Task: estimate the r2SCAN result for K2Cu2TiSe4 (space group P222).
Answer: mass that the first step gives off as Se 17.7 %

Task: estimate the r²SCAN+rVV10 result for PON (space group P-1).
Answer: net moment 0.00 μB per atom

Task: estimate the r²SCAN+U result for LiVTe2O9 (space group P-1).
Answer: net moment 0.00 μB per atom

Task: estimate the r2SCAN result for Sr3Fe2O7 (space group Cmcm).
Answer: density 5.48 g/cm³, energy above competing phases 0 meV/atom, cohesive energy 5.31 eV/atom and states at Fermi level 0.08 per eV per atom

Task: estimate the r²SCAN+U result for Li2NiF5 (space group C2/m).
Answer: energy of formation -2.54 eV per atom

Task: estimate the r2SCAN result for Gd4Ni3Ru3Ga2 (space group R-3m).
Answer: energy of formation -0.42 eV per atom

Q: What does PBE give for YThW2N6 (space group Imm2)?
A: The net moment is 0.00 μB per atom.

Task: estimate the DD-r²SCANH with spin-orbit coupling result for double perovskite Ba2LuNbO6.
Answer: excess of the least direct gap over the band gap by DD-r2SCANH 0.00 eV

Q: What does r2SCAN give for Ag3CuF6 (space group Fm-3m)?
A: The energy of formation is -1.36 eV per atom.

Task: estimate the PBE result for Rb3SnF5 (space group I4cm).
Answer: volume 23.3 Å³ per atom

Task: estimate the DD-r²SCANH result for AlOCl (space group P4_2/nmc).
Answer: excess of the least direct gap over the band gap by DD-r2SCANH 0.27 eV

Task: estimate the r²SCAN+rVV10 result for Ta3S4 (space group P-3m1).
Answer: volume 17.0 Å³ per atom

Task: estimate the r2SCAN result for CsInH2 (space group Cmcm) (no spin).
Answer: calculated least direct gap 1.16 eV

Q: What does r2SCAN give for LiIn2SbTe2 (space group I-4m2)?
A: The net moment is 0.00 μB per atom.

Task: estimate the r²SCAN+rVV10 result for Cs2InGaCl6 (space group Fm-3m).
Answer: density 3.63 g/cm³, energy above competing phases 52 meV/atom and cohesive energy 3.27 eV/atom

Q: What does r2SCAN give for TiCrH4 (space group P4/mmm) (no spin)?
A: The density is 4.58 g/cm³, the cohesive energy is 3.12 eV/atom and the states at Fermi level is 0.592 per eV per atom.

Task: estimate the HSE06 result for RbLiHgCl4 (space group Ama2).
Answer: calculated least direct gap 4.38 eV

Q: What does r²SCAN+rVV10 give for Cs2Co2O5 (space group R-3m)?
A: The energy of formation is -1.34 eV per atom.

Task: estimate the PBE result for Pt2P (space group Fm-3m).
Answer: net moment 0.00 μB per atom

Q: What does r²SCAN+U give for CoAuO2 (space group P6_3/mmc)?
A: The volume is 11.0 Å³ per atom.

Q: What does r²SCAN+rVV10 give for LaThPSe3 (space group P2_1/m)?
A: The energy of formation is -1.91 eV per atom.

Q: What does HSE06+D3 give for Cr2TaO6 (space group P2_1)?
A: The energy of formation is -2.43 eV per atom.

Q: What does PBE give for Zr2CoRhBi2 (space group I-42d)?
A: The net moment is 0.00 μB per atom.

Q: What does r2SCAN give for LaTiRuO6 (space group P4_2/m)?
A: The energy of formation is -2.57 eV per atom.

Q: What does r²SCAN+rVV10 give for BiIrS (space group P2_13)?
A: The net moment is 0.00 μB per atom.

Q: What does r2SCAN give for Na3Li3B2N4 (space group P-4) (no spin)?
A: The energy of formation is -0.76 eV per atom.

Q: What does r²SCAN+U give for Cs9Mn5F24 (space group P4/mmm)?
A: The volume is 19.4 Å³ per atom.

Q: What does r²SCAN+rVV10 give for HfZrI6 (space group Pmm2)?
A: The net moment is 0.00 μB per atom.

Q: What does r2SCAN give for Li2CuSiO4 (space group I-42m)?
A: The shear modulus is 57 GPa and the Young's modulus is 145 GPa.

Q: What does r2SCAN give for KBePO4 (space group P6_3)?
A: The energy of formation is -2.69 eV per atom.

Q: What does r2SCAN give for Re2SiC (space group P6_3/mmc)?
A: The density is 14.44 g/cm³, the energy above competing phases is 322 meV/atom, the cohesive energy is 6.73 eV/atom and the states at Fermi level is 0.49 per eV per atom.

Task: estimate the HSE06 result for Cs2Cu4ClF11 (space group C2).
Answer: net moment 0.00 μB per atom